Simulation summary

According to r²SCAN+rVV10, C11H11Br2NO5 (P-1) has an E_form of -0.2 eV per atom. At the DFT (r2SCAN) level, Al1 Pd2 Ti1 (P4/mmm) shows an E_form of -0.8 eV per atom. At the DFT (r2SCAN) level, F1 In1 O1 (Pbcm) shows an E_form of -2.3 eV per atom. At the r²SCAN+rVV10 level, NH4Au(SCN)2 (C2/c) shows an E_form of 0.0 eV per atom. According to DFT (r2SCAN), La2 Pt6 Sb1 (C2/m) has an E_form of -1.0 eV per atom. According to r²SCAN+rVV10, cubic CsCaCl3 has an E_form of -2.7 eV per atom. According to r²SCAN+rVV10, CoPt3Te8 (C2/m) has an E_form of -0.4 eV per atom. According to DFT (r2SCAN), Li3SmHo2S6 (C2/m) has an E_form of -2.1 eV per atom. At the DFT (r2SCAN) level, Al1 La1 Y1 (P-6m2) shows an E_form of -0.3 eV per atom. According to DFT (r2SCAN), Ag1 Cu3 (Pmma) has an E_form of 0.1 eV per atom. At the r²SCAN+U level, Cr1 In1 O4 (Cmcm) shows an E_form of -1.8 eV per atom. At the r²SCAN+rVV10 level, Se8 Ta3 V1 (R-3m) shows an E_form of -0.9 eV per atom. At the DFT (r2SCAN) level, RbCdSbF6 (P3) shows an E_form of -2.6 eV per atom. At the r²SCAN+rVV10 level, Sr3Sb (Pnma) shows an E_form of -0.7 eV per atom. At the DFT (r2SCAN) level, In5 Pd2 Ti4 (P2/m) shows an E_form of -0.4 eV per atom. At the DFT (r2SCAN) level, Pd2RhSe2 (Ibam) shows an E_form of -0.3 eV per atom. According to DFT (r2SCAN), Co1 Cs1 Np2 S4 (Cmcm) has an E_form of -1.7 eV per atom. At the DFT (r2SCAN) level, Ge3 Nb2 Zr3 (P6_3/mcm) shows an E_form of -0.8 eV per atom. According to r²SCAN+U, alluaudite-type KCu4(AsO4)3 has an E_form of -1.3 eV per atom. According to r²SCAN+U, Cu2 Ge1 Ni1 O4 (P2/m) has an E_form of -1.3 eV per atom. According to DFT (r2SCAN), Ni2 Np1 S4 Tl2 (C2/m) has an E_form of -0.9 eV per atom. According to r²SCAN+rVV10, Mg1 Se5 Sn4 (R-3m) has an E_form of -0.6 eV per atom. At the DFT (r2SCAN) level, B2 Co3 U1 (P6/mmm) shows an E_form of -0.4 eV per atom. Experiment gives Pt5 Pu1 (phase not stated) a formation enthalpy of -265 kJ/mol (298 K, Knudsen effusion mass spectrometry). According to DFT (r2SCAN), Pt5 Pu1 (F-43m) has an E_form of -0.6 eV per atom. According to r²SCAN+U, Mn1 O6 Pu1 Rh1 (C2/c) has an E_form of -2.0 eV per atom. According to r²SCAN+U+rVV10, Cl4 K1 Mn1 Tl1 (P2_1/m) has an E_form of -1.6 eV per atom. According to DFT (r2SCAN), Lu1 Zn3 (Pnma) has an E_form of -0.4 eV per atom. At the DFT (r2SCAN) level, O4 Pb1 Tl2 (Fd-3m) shows an E_form of -0.9 eV per atom. According to DFT (r2SCAN), MgPd3P (P21/c) has an E_form of -0.6 eV per atom. At the r²SCAN+rVV10 level, Be1 Br4 Li1 Rb1 (P2_1/m) shows an E_form of -1.6 eV per atom. According to r²SCAN+rVV10, Cl12 La7 Os1 (R-3) has an E_form of -2.3 eV per atom. According to DFT (r2SCAN), Ga1 La1 Mg2 Si1 (I4mm) has an E_form of -0.5 eV per atom.